Relaxed structures from a DFT study of a Si vacancy near the interface of SiO2 on Si(001) (model 3)

They can include metastable forms and reference structures, such as a clean host or a free molecule. Learned potentials proposed many of the starting structures, and made any amorphous part.

A periodic cell (H6O69Si132), relaxed in HSE06:
207
Lattice="10.8886 0 0 0 10.8886 0 0.5359 0.1607 30.0152" pbc="T T T"
O 2.819 8.18 0.186
O 8.318 2.698 0.288
Si 1.669 7.087 0.64
Si 1.289 1.282 0.742
Si 4.411 4.11 0.654
Si 3.934 9.306 0.658
Si 7.247 1.557 0.809
Si 7.466 7.374 0.809
Si 9.157 9.1 0.768
Si 9.433 3.765 0.87
Si 2.833 5.405 1.882
Si 2.816 0.012 2.001
Si 8.322 5.508 2.007
Si 0.095 8.192 1.998
Si 5.581 8.2 1.973
Si 5.668 2.76 2.083
Si 8.302 10.834 2.124
Si 0.042 2.602 2.207
Si 1.492 4.074 3.345
Si 4.226 6.753 3.296
Si 4.219 1.372 3.353
Si 6.976 4.149 3.429
Si 9.715 6.779 3.406
Si 1.453 9.548 3.382
Si 6.843 9.554 3.436
Si 9.629 1.252 3.55
Si 2.852 2.725 4.717
Si 2.85 8.135 4.667
Si 8.275 8.151 4.715
Si 5.527 0.028 4.787
Si 8.285 2.72 4.784
Si 0.163 5.417 4.759
Si 5.552 5.451 4.755
Si 0.14 10.829 4.847
Si 1.502 1.362 6.114
Si 6.908 1.375 6.135
Si 4.198 4.078 6.109
Si 9.677 4.059 6.117
Si 1.514 6.796 6.093
Si 6.925 6.804 6.105
Si 4.172 9.502 6.085
Si 9.623 9.476 6.137
Si 8.29 5.419 7.446
Si 0.133 2.699 7.482
Si 5.551 2.725 7.479
Si 2.846 5.441 7.479
Si 11.009 8.122 7.46
Si 5.551 8.163 7.456
Si 2.835 10.868 7.459
Si 8.275 10.876 7.475
Si 4.2 1.34 8.812
Si 9.645 1.343 8.841
Si 1.489 4.058 8.836
Si 6.929 4.076 8.826
Si 4.202 6.81 8.847
Si 9.656 6.756 8.813
Si 1.462 9.511 8.811
Si 6.903 9.517 8.828
Si 8.274 8.116 10.139
Si 2.867 2.7 10.182
Si 8.267 2.699 10.194
Si 5.575 5.436 10.185
Si 11 5.399 10.186
Si 2.822 8.187 10.195
Si 5.538 10.883 10.182
Si 11.004 10.856 10.189
Si 1.509 1.326 11.529
Si 4.231 4.064 11.546
Si 1.486 6.762 11.518
Si 9.608 9.473 11.497
Si 6.88 1.346 11.553
Si 9.62 4.062 11.558
Si 6.917 6.808 11.552
Si 4.178 9.561 11.574
Si 11.019 2.672 12.837
Si 10.947 8.079 12.837
Si 8.207 10.79 12.842
Si 8.226 5.403 12.933
Si 2.925 5.486 12.876
Si 5.524 8.16 12.886
Si 5.57 2.726 12.961
Si 2.862 10.939 12.994
Si 9.638 1.234 14.08
Si 1.527 4.073 14.114
Si 1.454 9.399 14.146
Si 4.427 6.662 14.314
Si 9.554 6.806 14.273
Si 6.841 9.497 14.291
Si 4.215 1.458 14.43
Si 6.921 4.064 14.38
Si 10.973 5.324 15.448
Si 2.973 8.126 15.443
Si 10.915 10.695 15.429
Si 8.377 2.583 15.495
Si 3.057 3.178 15.675
Si 8.111 8.059 15.68
Si 5.572 10.917 15.73
O 3.968 4.497 15.98
Si 5.562 5.073 16.078
O 1.054 0.823 16.215
Si 1.452 6.807 16.561
Si 10.079 3.61 16.735
Si 4.023 9.584 16.92
Si 9.36 9.634 16.861
Si 7.319 1.104 16.984
O 2.364 2.768 17.125
Si 0.884 2.076 17.224
O 5.913 3.994 17.337
Si 6.781 6.881 17.289
O 8.373 10.816 17.405
H 3.052 10.449 17.64
H 9.666 4.073 18.068
O 1.042 7.181 18.067
O 10.008 8.949 18.202
O 7.009 1.905 18.379
Si 5.392 8.434 18.388
O 0.444 1.423 18.633
Si 6.526 3.426 18.692
Si 10.631 7.661 18.945
O 9.594 6.429 19.007
O 7.734 4.402 19.195
Si 8.016 6.013 19.214
O 6.053 9.719 19.2
O 4.708 7.496 19.558
O 5.442 3.349 19.883
Si 10.916 1.284 20.179
O 11.181 8.137 20.379
O 4.764 0.858 20.49
O 9.319 1.131 20.461
Si 5.666 10.417 20.616
O 0.713 10.798 20.726
O 7.732 6.472 20.761
Si 4.666 2.413 20.941
O 0.524 2.631 20.884
O 3.127 2.854 20.968
Si 4.532 7.733 21.154
Si 10.973 9.433 21.333
O 7.039 10.843 21.333
O 1.601 4.965 21.454
O 3.028 7.286 21.528
O 4.827 9.303 21.457
O 9.372 9.63 21.502
Si 8.605 0.167 21.563
Si 1.744 3.342 21.647
O 5.536 6.833 22.037
Si 7.022 6.225 22.196
O 5.33 2.603 22.406
Si 2.336 6.087 22.358
O 6.982 4.651 22.585
O 0.774 9.165 22.755
O 8.805 0.786 23.034
O 3.491 5.266 23.131
O 1.589 2.858 23.171
Si 6.221 3.487 23.421
O 7.741 7.012 23.413
O 1.351 6.714 23.465
H 2.037 3.306 23.893
Si 0.681 8.097 23.958
O 7.224 2.504 24.212
O 10.049 7.78 24.313
Si 8.11 1.171 24.431
O 5.309 4.189 24.565
Si 3.966 5.069 24.649
Si 8.613 7.249 24.751
O 7.189 10.814 24.948
O 1.407 8.699 25.246
O 2.761 4.225 25.342
O 4.191 6.501 25.341
O 9.311 1.491 25.463
O 8.75 5.841 25.553
O 7.985 8.393 25.716
O 5.464 8.816 25.754
Si 6.896 9.569 25.952
H 2.909 10.604 25.956
O 0.771 2.687 26.168
Si 4.586 7.626 26.436
Si 2.184 9.431 26.455
Si 10.159 2.229 26.614
Si 2.043 3.565 26.631
O 9.374 3.606 26.986
Si 8.989 5.184 27.014
O 3.252 8.329 27.027
O 3.133 2.619 27.348
O 5.311 4.151 27.43
O 6.922 10.192 27.451
O 1.629 4.76 27.622
O 5.426 6.83 27.579
O 1.117 9.922 27.573
O 10.197 6.013 27.732
O 10.34 1.137 27.808
O 5.377 1.446 27.777
O 7.621 5.346 27.849
Si 4.58 2.824 28.03
Si 6.042 5.434 28.128
Si 6.148 0.229 28.528
Si 0.585 5.506 28.597
Si 11.033 10.757 28.561
O 9.942 9.741 29.21
O 1.391 6.695 29.333
O 5.098 10.187 29.339
H 7.718 7.285 29.393
O 7.206 0.918 29.525
O 4.416 3.129 29.61
O 10.908 4.436 29.656
O 5.788 5.339 29.731
O 0.964 0.39 29.846
H 2.404 2.406 29.822

A periodic cell (H6O69Si132, charge -1, net moment 1 μB), relaxed in HSE06:
207
Lattice="10.8886 0 0 0 10.8886 0 0.5359 0.1607 30.0152" pbc="T T T"
O 2.817 8.175 0.184
O 8.315 2.693 0.286
Si 1.666 7.083 0.643
Si 1.285 1.278 0.742
Si 4.403 4.11 0.653
Si 3.932 9.301 0.658
Si 7.243 1.553 0.808
Si 7.463 7.37 0.81
Si 9.153 9.097 0.769
Si 9.428 3.76 0.873
Si 2.828 5.401 1.885
Si 8.319 5.503 2.008
Si 0.092 8.188 1.998
Si 5.579 8.195 1.974
Si 2.812 10.895 2
Si 5.663 2.757 2.079
Si 8.297 10.83 2.124
Si 0.04 2.597 2.208
Si 1.49 4.067 3.348
Si 4.225 6.747 3.299
Si 4.217 1.365 3.352
Si 6.973 4.143 3.429
Si 9.713 6.772 3.407
Si 1.451 9.541 3.384
Si 6.841 9.548 3.438
Si 9.627 1.245 3.55
Si 2.851 2.717 4.719
Si 2.849 8.129 4.669
Si 8.274 8.144 4.718
Si 8.283 2.713 4.785
Si 0.161 5.411 4.762
Si 5.551 5.443 4.757
Si 0.139 10.822 4.848
Si 5.525 10.91 4.788
Si 1.501 1.353 6.117
Si 6.908 1.367 6.137
Si 4.198 4.068 6.11
Si 9.676 4.05 6.12
Si 1.513 6.789 6.095
Si 6.925 6.796 6.108
Si 4.172 9.494 6.089
Si 9.624 9.468 6.14
Si 0.133 2.691 7.485
Si 5.551 2.715 7.483
Si 2.847 5.432 7.479
Si 8.291 5.41 7.45
Si 11.009 8.114 7.465
Si 5.551 8.153 7.459
Si 2.835 10.859 7.464
Si 8.275 10.867 7.477
Si 4.201 1.329 8.817
Si 9.647 1.331 8.843
Si 1.492 4.051 8.836
Si 6.929 4.066 8.831
Si 9.658 6.746 8.819
Si 4.203 6.797 8.848
Si 1.464 9.5 8.819
Si 6.906 9.506 8.831
Si 8.274 8.106 10.144
Si 2.869 2.695 10.184
Si 8.271 2.689 10.196
Si 5.575 5.426 10.191
Si 11.008 5.391 10.191
Si 2.824 8.168 10.199
Si 11.006 10.847 10.195
Si 5.54 10.868 10.186
Si 1.513 1.325 11.528
Si 1.49 6.749 11.535
Si 9.617 9.454 11.504
Si 6.884 1.334 11.554
Si 4.232 4.054 11.555
Si 9.626 4.053 11.558
Si 6.918 6.794 11.558
Si 4.183 9.539 11.576
Si 11.027 2.671 12.844
Si 8.213 10.776 12.839
Si 8.246 5.405 12.931
Si 2.928 5.467 12.896
Si 5.524 8.138 12.9
Si 10.951 8.068 12.856
Si 5.577 2.712 12.965
Si 2.852 10.913 12.977
Si 9.647 1.217 14.074
Si 1.506 4.079 14.144
Si 1.48 9.379 14.155
Si 4.404 6.671 14.343
Si 9.58 6.769 14.296
Si 6.852 9.481 14.29
Si 4.213 1.417 14.404
Si 6.95 4.053 14.367
Si 10.927 10.675 15.419
Si 8.404 2.578 15.487
Si 11.043 5.393 15.515
Si 2.891 8.061 15.484
Si 3.064 3.131 15.643
Si 8.133 8.048 15.672
Si 5.575 10.896 15.722
O 4.041 4.398 15.889
Si 5.581 5.067 16.045
O 1.056 0.812 16.203
Si 10.114 3.626 16.703
Si 1.712 6.545 16.813
Si 4.017 9.542 16.881
Si 9.375 9.623 16.861
Si 7.327 1.1 16.962
O 2.397 2.728 17.109
Si 0.898 2.073 17.204
O 5.928 4.024 17.343
Si 6.793 6.878 17.277
O 8.38 10.811 17.39
H 3.089 10.432 17.634
H 9.676 4.029 18.051
O 1.077 7.195 18.177
O 10.001 8.954 18.219
O 7.01 1.904 18.358
Si 5.396 8.432 18.365
O 0.46 1.42 18.622
Si 6.542 3.43 18.68
O 9.595 6.434 19.022
Si 10.644 7.665 18.955
O 7.749 4.397 19.205
Si 8.024 6.011 19.202
O 6.044 9.726 19.188
O 4.73 7.498 19.558
O 5.46 3.346 19.881
Si 10.912 1.298 20.157
O 9.311 1.157 20.444
O 11.125 8.149 20.424
O 4.738 0.864 20.486
Si 5.655 10.43 20.594
O 0.691 10.816 20.737
O 7.718 6.469 20.756
Si 4.664 2.421 20.926
O 0.52 2.646 20.866
O 3.129 2.882 20.96
Si 4.54 7.745 21.144
Si 10.941 9.458 21.346
O 7.021 10.884 21.314
O 1.593 4.984 21.436
Si 8.585 0.21 21.547
O 3.03 7.308 21.52
O 4.835 9.314 21.456
O 9.344 9.672 21.535
Si 1.737 3.361 21.623
O 5.529 6.844 22.05
Si 7.015 6.23 22.186
Si 2.323 6.111 22.333
O 5.318 2.608 22.404
O 6.971 4.659 22.596
O 0.744 9.206 22.777
O 8.771 0.85 23.017
O 3.468 5.288 23.124
O 1.575 2.881 23.152
Si 6.198 3.497 23.42
O 1.333 6.736 23.44
O 7.743 7.013 23.408
H 2.028 3.333 23.866
Si 0.671 8.113 23.952
O 7.187 2.52 24.243
O 10.047 7.786 24.336
Si 8.087 1.192 24.425
O 5.281 4.203 24.56
Si 3.942 5.086 24.638
Si 8.605 7.251 24.746
O 7.184 10.817 24.938
O 1.413 8.692 25.246
O 2.739 4.243 25.337
O 4.169 6.514 25.341
O 9.293 1.499 25.46
O 8.741 5.844 25.556
O 7.97 8.393 25.714
O 5.453 8.825 25.752
Si 6.888 9.575 25.943
H 2.9 10.608 25.958
O 0.761 2.687 26.165
Si 4.578 7.633 26.435
Si 2.178 9.432 26.454
Si 10.147 2.23 26.61
Si 2.032 3.569 26.623
O 9.368 3.609 26.987
Si 8.983 5.188 27.014
O 3.25 8.34 27.037
O 3.129 2.625 27.333
O 5.309 4.151 27.426
O 6.915 10.199 27.443
O 1.619 4.757 27.623
O 5.422 6.831 27.572
O 1.107 9.924 27.568
O 10.191 6.015 27.735
O 10.328 1.136 27.801
O 5.365 1.445 27.778
O 7.615 5.348 27.851
Si 4.572 2.827 28.024
Si 6.036 5.436 28.125
Si 6.142 0.229 28.526
Si 0.578 5.504 28.599
Si 11.023 10.758 28.559
O 9.935 9.74 29.209
O 1.388 6.691 29.333
O 5.096 10.182 29.337
H 7.716 7.283 29.394
O 7.202 0.919 29.519
O 4.404 3.135 29.603
O 10.901 4.433 29.655
O 5.777 5.341 29.727
O 0.956 0.392 29.84
H 2.402 2.398 29.819

A periodic cell (H6O69Si132, charge -2), relaxed in HSE06:
207
Lattice="10.8886 0 0 0 10.8886 0 0.5359 0.1607 30.0152" pbc="T T T"
O 2.816 8.175 0.176
O 8.315 2.691 0.285
Si 4.408 4.114 0.65
Si 1.665 7.084 0.644
Si 1.284 1.28 0.743
Si 3.933 9.299 0.657
Si 7.242 1.551 0.809
Si 7.463 7.372 0.815
Si 9.154 9.1 0.773
Si 9.423 3.761 0.879
Si 2.829 5.402 1.885
Si 8.316 5.504 2.016
Si 0.093 8.189 2.001
Si 5.577 8.195 1.98
Si 2.811 10.894 1.999
Si 5.663 2.757 2.077
Si 8.296 10.831 2.13
Si 10.927 2.597 2.212
Si 4.223 6.745 3.306
Si 4.218 1.364 3.352
Si 1.493 4.068 3.353
Si 6.97 4.14 3.436
Si 9.713 6.774 3.411
Si 1.451 9.542 3.389
Si 6.842 9.548 3.445
Si 9.627 1.246 3.559
Si 2.857 2.715 4.724
Si 2.846 8.129 4.678
Si 8.276 8.144 4.727
Si 8.282 2.713 4.796
Si 0.161 5.414 4.766
Si 5.548 5.438 4.767
Si 5.525 10.911 4.794
Si 0.14 10.822 4.857
Si 1.507 1.355 6.122
Si 6.908 1.365 6.15
Si 4.203 4.058 6.128
Si 9.676 4.054 6.126
Si 1.51 6.79 6.106
Si 6.925 6.793 6.114
Si 4.171 9.495 6.095
Si 9.625 9.467 6.153
Si 0.137 2.695 7.488
Si 5.56 2.708 7.512
Si 2.84 5.422 7.484
Si 8.29 5.411 7.462
Si 5.548 8.15 7.462
Si 11.01 8.117 7.486
Si 2.839 10.863 7.475
Si 8.277 10.867 7.491
Si 4.202 1.323 8.847
Si 9.656 1.34 8.848
Si 9.65 6.747 8.838
Si 4.196 6.787 8.842
Si 1.466 9.513 8.835
Si 6.899 9.503 8.837
Si 1.484 4.053 8.856
Si 6.947 4.064 8.858
Si 2.861 2.696 10.204
Si 8.307 2.692 10.229
Si 5.56 5.418 10.191
Si 10.992 5.388 10.218
Si 8.264 8.108 10.162
Si 2.827 8.162 10.195
Si 5.544 10.848 10.213
Si 11.013 10.873 10.213
Si 1.479 6.764 11.534
Si 9.614 9.475 11.502
Si 1.533 1.322 11.573
Si 6.899 1.337 11.554
Si 4.24 4.041 11.571
Si 9.662 4.041 11.639
Si 6.903 6.774 11.561
Si 4.177 9.501 11.595
Si 2.911 5.47 12.881
Si 5.524 8.105 12.936
Si 10.938 8.096 12.854
Si 8.225 10.793 12.854
Si 5.531 2.636 12.967
Si 11.119 2.699 12.957
Si 8.19 5.378 12.951
Si 2.915 10.927 12.992
Si 9.65 1.256 14.105
Si 1.467 9.433 14.14
Si 9.487 6.828 14.246
Si 1.578 4.175 14.286
Si 6.817 9.52 14.294
Si 6.851 4.02 14.374
Si 4.323 6.662 14.372
Si 4.054 1.571 14.453
Si 10.922 5.479 15.444
Si 8.378 2.612 15.506
Si 2.833 8.108 15.491
Si 10.952 10.738 15.456
Si 5.5 0.088 15.635
Si 8.091 8.091 15.669
Si 5.378 4.974 16.025
O 1.11 0.861 16.225
Si 3.062 4 16.195
Si 10.132 3.664 16.67
Si 1.614 6.563 16.764
Si 7.266 1.103 16.925
Si 4.015 9.585 16.852
Si 9.357 9.662 16.859
O 2.626 5.345 17.131
Si 0.981 2.153 17.191
O 2.466 2.822 17.245
Si 6.726 6.847 17.21
O 5.683 4.027 17.42
O 8.335 10.831 17.382
H 3.091 10.444 17.645
H 9.726 4.056 18.034
O 1.041 7.189 18.163
O 9.97 8.978 18.223
O 6.918 1.906 18.323
Si 5.376 8.43 18.322
O 0.451 1.498 18.598
Si 6.453 3.421 18.674
Si 10.605 7.665 18.923
O 9.541 6.446 18.98
O 7.693 4.389 19.116
Si 7.97 6.006 19.132
O 6.032 9.712 19.177
O 4.705 7.503 19.53
O 5.467 3.329 19.957
Si 10.899 1.307 20.117
O 9.297 1.162 20.415
O 11.082 8.131 20.408
O 4.711 0.84 20.505
Si 5.644 10.412 20.579
O 7.684 6.423 20.713
O 0.668 10.806 20.673
O 0.498 2.619 20.901
Si 4.645 2.391 20.962
O 3.112 2.856 21.005
Si 4.529 7.732 21.113
Si 10.921 9.457 21.304
O 7.007 10.886 21.297
O 1.574 4.971 21.439
Si 8.57 0.222 21.521
O 3.018 7.299 21.504
O 4.837 9.293 21.454
O 9.33 9.685 21.53
Si 1.714 3.348 21.64
O 5.509 6.82 22.024
Si 6.993 6.201 22.146
Si 2.309 6.107 22.317
O 5.291 2.564 22.451
O 6.944 4.634 22.582
O 0.737 9.214 22.738
O 8.748 0.872 22.993
O 3.449 5.286 23.122
O 1.543 2.899 23.181
Si 6.18 3.484 23.427
O 1.321 6.744 23.422
O 7.733 6.983 23.371
H 2.008 3.362 23.881
Si 0.655 8.126 23.915
O 7.181 2.529 24.265
O 10.028 7.802 24.297
Si 8.084 1.198 24.411
O 5.27 4.208 24.564
Si 3.933 5.093 24.631
Si 8.593 7.246 24.705
O 7.185 10.819 24.93
O 1.388 8.707 25.218
O 2.732 4.258 25.347
O 4.166 6.523 25.328
O 9.3 1.498 25.441
O 8.752 5.849 25.532
O 7.947 8.382 25.678
O 5.438 8.838 25.754
Si 6.883 9.575 25.929
H 2.884 10.61 25.941
O 0.761 2.689 26.171
Si 4.564 7.64 26.426
Si 2.156 9.435 26.43
Si 10.142 2.232 26.598
Si 2.032 3.57 26.628
O 9.358 3.612 26.968
Si 8.982 5.194 26.992
O 3.227 8.34 27.015
O 3.135 2.623 27.326
O 5.314 4.149 27.418
O 6.919 10.196 27.433
O 1.088 9.927 27.548
O 1.621 4.75 27.638
O 5.404 6.833 27.565
O 10.194 6.011 27.72
O 10.313 1.138 27.792
O 5.369 1.443 27.776
O 7.611 5.365 27.824
Si 4.577 2.827 28.02
Si 6.033 5.441 28.114
Si 6.148 0.224 28.522
Si 0.573 5.505 28.602
Si 11.017 10.763 28.55
O 9.934 9.747 29.21
O 1.38 6.695 29.333
O 5.102 10.176 29.331
H 7.718 7.284 29.397
O 7.207 0.915 29.514
O 4.408 3.139 29.596
O 10.887 4.438 29.655
O 5.782 5.342 29.716
O 0.965 0.404 29.817
H 2.406 2.409 29.831

A periodic cell (H6O69Si132, charge -2), relaxed in HSE06:
207
Lattice="10.8886 0 0 0 10.8886 0 0.5359 0.1607 30.0152" pbc="T T T"
O 2.825 8.169 0.177
O 8.323 2.685 0.283
Si 1.672 7.08 0.644
Si 1.294 1.272 0.744
Si 4.415 4.112 0.653
Si 3.942 9.293 0.655
Si 7.249 1.546 0.807
Si 7.473 7.363 0.815
Si 9.16 9.095 0.773
Si 9.434 3.754 0.875
Si 2.834 5.396 1.885
Si 8.328 5.495 2.014
Si 0.1 8.183 2.001
Si 5.585 8.185 1.978
Si 2.822 10.887 2
Si 5.672 2.752 2.078
Si 8.301 10.824 2.128
Si 0.046 2.589 2.209
Si 4.231 6.736 3.304
Si 4.227 1.357 3.352
Si 1.5 4.058 3.35
Si 6.983 4.131 3.434
Si 9.724 6.765 3.412
Si 1.46 9.534 3.387
Si 6.849 9.539 3.442
Si 9.634 1.237 3.555
Si 2.861 2.706 4.723
Si 2.854 8.119 4.675
Si 8.282 8.134 4.724
Si 8.291 2.702 4.793
Si 0.171 5.401 4.766
Si 5.557 5.426 4.761
Si 5.533 10.901 4.792
Si 0.145 10.812 4.853
Si 1.51 1.343 6.119
Si 6.917 1.352 6.147
Si 4.212 4.047 6.124
Si 9.685 4.041 6.125
Si 1.523 6.777 6.105
Si 6.93 6.781 6.108
Si 4.179 9.484 6.093
Si 9.632 9.456 6.149
Si 0.143 2.68 7.489
Si 5.562 2.69 7.505
Si 2.862 5.419 7.486
Si 8.293 5.397 7.453
Si 5.556 8.138 7.46
Si 11.014 8.099 7.477
Si 2.842 10.848 7.469
Si 8.281 10.851 7.491
Si 4.208 1.298 8.842
Si 9.656 1.322 8.849
Si 1.502 4.043 8.838
Si 6.943 4.051 8.844
Si 9.649 6.735 8.828
Si 1.474 9.489 8.825
Si 6.906 9.483 8.84
Si 4.218 6.783 8.86
Si 2.883 2.693 10.188
Si 8.291 2.678 10.213
Si 5.597 5.417 10.206
Si 11 5.372 10.185
Si 8.263 8.086 10.168
Si 2.83 8.152 10.207
Si 5.54 10.817 10.217
Si 11.014 10.835 10.198
Si 1.533 1.31 11.519
Si 6.883 1.317 11.543
Si 1.468 6.745 11.519
Si 9.617 9.444 11.506
Si 4.259 4.042 11.561
Si 9.647 4.046 11.585
Si 6.957 6.738 11.612
Si 4.194 9.465 11.632
Si 11.061 2.661 12.849
Si 8.212 10.771 12.834
Si 2.89 5.445 12.859
Si 10.929 8.05 12.863
Si 5.643 2.737 12.964
Si 8.252 5.33 13.013
Si 5.532 8.032 12.983
Si 2.87 10.914 12.971
Si 9.61 1.272 14.064
Si 1.411 9.446 14.117
Si 1.556 4.055 14.164
Si 6.858 9.461 14.286
Si 4.229 1.46 14.36
Si 4.221 6.653 14.415
Si 9.601 6.75 14.354
Si 6.783 4.176 14.472
Si 8.364 2.678 15.431
Si 10.869 10.731 15.403
Si 2.807 8.21 15.485
Si 11.143 5.401 15.555
Si 3.217 3.224 15.651
Si 8.103 8.046 15.711
Si 5.583 10.92 15.662
O 1.05 0.801 16.202
Si 4.587 5.155 16.403
Si 10.126 3.633 16.678
Si 7.305 1.166 16.879
Si 1.874 6.576 16.853
Si 4.016 9.638 16.876
Si 9.329 9.673 16.852
O 2.437 2.739 17.072
Si 0.938 2.098 17.162
Si 6.628 6.923 17.237
O 3.229 5.75 17.267
O 8.351 10.885 17.408
O 5.325 4.194 17.565
H 3.109 10.58 17.59
H 9.702 4.014 18.041
O 6.793 2.047 18.171
O 1.097 7.096 18.202
O 10.07 8.983 18.151
Si 5.396 8.526 18.368
O 0.502 1.481 18.611
Si 6.312 3.529 18.633
O 9.517 6.475 18.905
Si 10.635 7.648 18.881
O 7.596 4.472 18.977
Si 7.926 6.081 19.082
O 6.003 9.827 19.224
O 4.723 7.594 19.574
O 5.505 3.336 20.025
Si 10.916 1.318 20.125
O 9.309 1.189 20.416
O 11.063 8.134 20.378
O 4.669 0.874 20.595
Si 5.633 10.472 20.65
O 7.712 6.409 20.702
O 0.663 10.81 20.688
O 0.509 2.644 20.891
Si 4.639 2.433 21.018
O 3.114 2.922 21.025
Si 4.561 7.773 21.159
Si 10.899 9.452 21.285
O 7.006 10.971 21.337
Si 8.58 0.255 21.528
O 1.569 5.013 21.458
O 3.051 7.328 21.548
O 4.877 9.326 21.536
O 9.309 9.701 21.503
Si 1.705 3.388 21.649
O 5.548 6.837 22.039
Si 7.031 6.208 22.14
Si 2.332 6.129 22.34
O 5.268 2.606 22.512
O 6.974 4.644 22.595
O 0.708 9.198 22.719
O 8.79 0.883 23.007
O 3.467 5.284 23.13
O 1.516 2.93 23.186
O 7.793 6.991 23.353
Si 6.203 3.512 23.455
O 1.355 6.761 23.46
H 2.002 3.372 23.885
Si 0.674 8.144 23.926
O 7.202 2.537 24.274
Si 8.102 1.204 24.417
O 10.064 7.804 24.358
O 5.312 4.256 24.595
Si 3.95 5.103 24.642
Si 8.615 7.248 24.712
O 7.198 10.822 24.924
O 1.43 8.777 25.192
O 4.151 6.54 25.335
O 2.757 4.249 25.351
O 9.309 1.494 25.46
O 8.751 5.847 25.537
O 7.947 8.38 25.673
O 5.441 8.846 25.755
Si 6.889 9.579 25.923
H 2.919 10.65 25.994
O 0.768 2.693 26.176
Si 4.565 7.65 26.431
Si 2.177 9.466 26.438
Si 10.151 2.236 26.61
Si 2.042 3.573 26.63
O 9.365 3.615 26.977
Si 8.984 5.195 26.997
O 3.232 8.356 27.024
O 3.135 2.623 27.341
O 5.313 4.149 27.427
O 6.928 10.2 27.428
O 1.089 9.931 27.548
O 1.626 4.76 27.629
O 5.405 6.836 27.566
O 10.194 6.014 27.727
O 10.326 1.148 27.81
O 5.372 1.441 27.778
O 7.612 5.365 27.828
Si 4.581 2.824 28.027
Si 6.033 5.444 28.116
Si 6.154 0.221 28.519
Si 0.578 5.505 28.6
Si 11.022 10.764 28.556
O 9.938 9.745 29.211
O 1.385 6.693 29.334
O 5.112 10.169 29.329
H 7.728 7.275 29.398
O 7.214 0.912 29.513
O 4.418 3.132 29.605
O 10.899 4.431 29.65
O 5.783 5.344 29.719
O 0.973 0.391 29.828
H 2.413 2.398 29.827
